Task: estimate the PBE result for LaNi4B4 [P4_2/n].
Answer: density 6.94 g/cm³, energy above competing phases 78 meV/atom, cohesive energy 5.75 eV/atom and states at Fermi level 0.38 per eV per atom

Task: estimate the r2SCAN+rVV10 result for (H3O)Cl·H2O [Pm].
Answer: density 1.46 g/cm³, energy above competing phases 13 meV/atom and cohesive energy 3.34 eV/atom
Experimentally, HCl(H2O)2 (solid, P21/c) has a density of 1.46 g/cm³.

Q: What does r2SCAN give for ScZrCoSi [Amm2]?
A: The density is 5.33 g/cm³, the energy above competing phases is 105 meV/atom, the cohesive energy is 5.36 eV/atom and the states at Fermi level is 0.44 per eV per atom.

Task: estimate the r2SCAN result for CsSnI2Cl [P4/mmm].
Answer: density 4.14 g/cm³ and energy above competing phases 26 meV/atom

Task: estimate the r2SCAN result for kesterite Cu2ZnGeS4.
Answer: density 4.40 g/cm³, energy above competing phases -6 meV/atom and cohesive energy 3.67 eV/atom
Measurements on Cu2ZnGeS4 (orthorhombic, Pmn21) find a density of 4.35 g/cm³.

Task: estimate the r2SCAN result for M-type LuTaO4 [C2/c].
Answer: density 9.77 g/cm³ and energy above competing phases -59 meV/atom
In experiments on LuTaO4 (phase not stated), the density is 9.75 g/cm³.

Task: estimate the r2SCAN+rVV10 result for CsMn2Cd2As3 [P6_3/mmc].
Answer: density 5.60 g/cm³ and cohesive energy 2.86 eV/atom

Task: estimate the r2SCAN result for LaPt2AlGe [P4/nmm].
Answer: density 10.68 g/cm³, cohesive energy 5.67 eV/atom and states at Fermi level 0.494 per eV per atom

Q: What does r2SCAN give for FeCo3 [P6_3/mmc]?
A: The density is 8.75 g/cm³, the energy above competing phases is 169 meV/atom, the cohesive energy is 4.65 eV/atom and the states at Fermi level is 1.16 per eV per atom.

Task: estimate the r2SCAN+rVV10 result for Pb2Mg5Se7 [R-3m].
Answer: density 5.69 g/cm³, energy above competing phases 36 meV/atom and cohesive energy 3.65 eV/atom

Q: What does PBE give for ScRhSi2 [Pnma]?
A: The density is 5.53 g/cm³, the energy above competing phases is -44 meV/atom, the cohesive energy is 5.66 eV/atom and the states at Fermi level is 0.18 per eV per atom.
As measured, it has a density of 5.62 g/cm³ (ordered YZn3 type, from lattice constants, X-ray diffraction).

Q: What does r2SCAN give for Co2Ga2Ge [P-3m1]?
A: The density is 8.25 g/cm³, the energy above competing phases is 16 meV/atom, the cohesive energy is 3.95 eV/atom and the states at Fermi level is 0.61 per eV per atom.

Task: estimate the PBEsol result for NpSi2 [I4_1/amd].
Answer: density 9.22 g/cm³ and states at Fermi level 1.82 per eV per atom
As measured, it has a density of 9.08 g/cm³ (X-ray).

Task: estimate the r2SCAN+rVV10 result for CsMnCl2F [R3m].
Answer: density 3.70 g/cm³, energy above competing phases 44 meV/atom and cohesive energy 3.87 eV/atom

Q: What does r2SCAN give for BiPa4Te3 [Im-3m] (non-spin-polarized)?
A: The density is 11.97 g/cm³, the cohesive energy is 4.89 eV/atom and the states at Fermi level is 2.747 per eV per atom.

Task: estimate the r2SCAN result for CoPdH2 [R-3m].
Answer: density 8.39 g/cm³, energy above competing phases 84 meV/atom, cohesive energy 3.34 eV/atom and states at Fermi level 0.22 per eV per atom

Q: What does PBE give for YF5 [Cmmm]?
A: The density is 3.49 g/cm³, the energy above competing phases is 37 meV/atom and the cohesive energy is 4.37 eV/atom.

Q: What does r2SCAN give for Cs4GeSi3 [Cc]?
A: The density is 3.57 g/cm³, the energy above competing phases is 14 meV/atom and the cohesive energy is 2.77 eV/atom.

Task: estimate the PBE result for Rh2IrSi2 [P-3m1] (non-spin-polarized).
Answer: density 10.60 g/cm³, cohesive energy 6.32 eV/atom and states at Fermi level 0.25 per eV per atom

Task: estimate the r2SCAN result for LuRu2Si2 [I4/mmm].
Answer: density 8.93 g/cm³, energy above competing phases -110 meV/atom, cohesive energy 6.18 eV/atom and states at Fermi level 0.43 per eV per atom

Task: estimate the r2SCAN+U result for CoMn2F6 [P-1].
Answer: density 4.14 g/cm³

Task: estimate the r2SCAN result for TiMoNi2B2 [P2_1/m].
Answer: density 7.66 g/cm³, energy above competing phases 63 meV/atom, cohesive energy 5.91 eV/atom and states at Fermi level 0.36 per eV per atom

Task: estimate the PBE result for TiSiSb [P4/nmm].
Answer: density 6.04 g/cm³, energy above competing phases 44 meV/atom, cohesive energy 4.65 eV/atom and states at Fermi level 0.46 per eV per atom

Task: estimate the r2SCAN result for Na2PtHg [Fm-3m].
Answer: density 9.01 g/cm³, cohesive energy 2.20 eV/atom and states at Fermi level 0.19 per eV per atom

Q: What does r2SCAN give for Mn3Ru2RhSi3 [Amm2]?
A: The density is 7.51 g/cm³, the energy above competing phases is 7 meV/atom, the cohesive energy is 5.24 eV/atom and the states at Fermi level is 0.42 per eV per atom.

Task: estimate the r2SCAN result for CaFe4S2 [P4_2/mnm].
Answer: density 5.51 g/cm³, energy above competing phases 394 meV/atom, cohesive energy 4.27 eV/atom and states at Fermi level 0.46 per eV per atom

Task: estimate the r2SCAN result for ZrTiAl [P6_3/mmc].
Answer: density 4.96 g/cm³, cohesive energy 5.02 eV/atom and states at Fermi level 0.927 per eV per atom

Task: estimate the r2SCAN result for LiAlSi2O6 [C2].
Answer: density 2.43 g/cm³, energy above competing phases 8 meV/atom and cohesive energy 6.18 eV/atom
Experimentally, it has a density of 3.18 g/cm³ (spodumene).

Task: estimate the r2SCAN+rVV10 result for Be(OH)2 [P212121].
Answer: density 2.00 g/cm³, energy above competing phases -8 meV/atom and cohesive energy 4.71 eV/atom
As measured, it has a density of 1.92 g/cm³ (behoite (β), natural mineral) and a cohesive energy of 517.98 kcal/mol (single crystal, atomization enthalpy at 298.15 K).

Task: estimate the r2SCAN result for La3Al [Pnma].
Answer: density 5.80 g/cm³, energy above competing phases 98 meV/atom, cohesive energy 4.01 eV/atom and states at Fermi level 0.96 per eV per atom
In experiments on La3Al (hexagonal, P63/mmc), the density is 5.971 g/cm³ (X-ray density).

Q: What does r2SCAN give for orthorhombic YbF3?
A: The density is 8.08 g/cm³, the energy above competing phases is -538 meV/atom and the cohesive energy is 5.29 eV/atom.
In the lab, it shows a density of 8.17 g/cm³.

Q: What does PBEsol give for Ta2WMo3P2 [Fmm2]?
A: The density is 12.57 g/cm³ and the states at Fermi level is 0.36 per eV per atom.